Calculated properties

Within DFT (r2SCAN), the 16 O atoms (those within 4 Å of the defect) at an O vacancy holding one H (charge -1; as H on metal; the missing O was bonded to 1 In, 1 Ga and 1 Zn; nearest metals In at 1.8 Å, Zn at 1.9 Å, Ga at 2.1 Å, In at 2.7 Å and In at 3.5 Å) in amorphous InGaZnO4 (remark: not checked against measurements; a learned potential made the glass; it may ionize in a larger cell; metals trap two of the electrons, and in HSE06 such forms are almost never as stable as charge +1; without the cell's charged background, about 0.2 eV higher per unit of positive charge) is found to have an average O 1s XPS binding-energy shift (initial-state approximation, referenced to the same atoms without the defect) of -0.07 eV.